Calculated properties

Formula, Space group, Functional, Remark, ΔH_mix relative to SiO2 (P6322) and SnO2 (P6322) [meV per atom]
Sn3SiO8, P3, SevenNet-0 (machine-learned potential), doubtful: the cell and its end members may not have kept one structure, 3.894